Calculated properties

Compound & Space group & System & Theory & Remark & Result \\
\hline
EuI$_3$O$_9$ & P2$_1$/c & - & r²SCAN & - & bulk modulus 37 GPa \\
WFeRu6 & P4/mmm & - & GGA-PBEsol & not the ground state & near-Fermi-level density of states (DOS, window half-width ≈ 0.4 eV) 1.124 states/eV per atom; largest local magnetic moment (spin contribution) 1.760 Bohr magnetons \\
cubic perovskite BaNbO$_3$ & Pm$\bar{3}$m & - & LDA & - & bulk modulus 201 GPa \\
Ag5CuO2Te & P4/mmm & - & MACE-MPA-0 (machine-learned potential) & - & average volume per atom 20.5 Å³/atom \\
CrIr$_2$Zn intermetallic & P4/mmm & - & MACE-MPA-0 (machine-learned potential) & - & lowest Γ-point phonon frequency excluding acoustic modes (imaginary reported as negative) 91.08 cm^-1 \\
ZrNi3Ge2Si2 & Pm & +5.4% shear strain between [010] and [100] & HSE & - & near-Fermi-level density of states (DOS, window half-width ≈ 0.2 eV) 0.255 states/eV per atom; elastic strain energy 8.108 meV/atom; τ 3.345 GPa \\
Nb$_2$V$_3$Mo$_2$ intermetallic & R$\bar{3}$m & - & r²SCAN & - & near-Fermi-level density of states (DOS, window half-width ≈ 0.2 eV) 1.134 states/eV per atom \\
AsIn$_2$AlO$_6$ & R3 & - & LAK & doubtful: it includes the strain energy of another functional's geometry & formation energy per atom -2.01 eV per atom \\
ZnSiS & P3m1 & at the lattice parameters of HgSiS & rev-vdW-DF2 & - & C$_{11}$ 51.39 GPa; C$_{12}$ 3.87 GPa; C$_{13}$ 0.00 GPa; C$_{33}$ 6.21 GPa; C$_{44}$ -1.62 GPa \\
TaNbV2GeSi & Pm & - & r²SCAN & - & formation energy per atom -0.57 eV per atom \\
Lu$_4$ZrAg$_5$ intermetallic & P4/mmm & +1.8% shear deformation between [001] and [110] & r²SCAN+SOC & - & calculated E$_g$ 0.00 eV \\
La5PSb4 & I4/mmm & +2.4% biaxial strain in the (001) plane & r²SCAN & - & near-Fermi-level density of states (DOS, window half-width ≈ 0.2 eV) 0.065 states/eV per atom; elastic strain energy 16.30 meV/atom; average in-plane normal stress (+ tensile, − compressive) 3.038 GPa \\
magnesium cadmium zinc sulfide (Mg$_4$CdZnS$_6$) & P2/m & - & BLYP & - & average volume per atom 19.0 Å³/atom \\
Eu2H3Br & P-3m1 & - & r²SCAN & - & average volume per atom 16.7 Å³/atom \\
cadmium hafnium nitride (CdHfN$_2$) & I4$_1$/amd & at the lattice parameters of ZnHfN$_2$ & TM & - & calculated minimum vertical band gap 2.284 eV \\
PdNiCu$_3$ intermetallic & C2/c & at the lattice parameters of PdAuCu$_3$ & r²SCAN+rVV10 & - & near-Fermi-level density of states (DOS, window half-width ≈ 0.2 eV) 0.693 states/eV per atom \\